Simulation summary

Crystal, Symmetry, Functional, Remark, ΔH_mix relative to TaSe3 (P21/m) and TaS3 (P21/m) [meV atom⁻¹]
Ta2Se3S3, Pm, OFR2, doubtful: it includes the strain energy of another functional's geometry, 9.962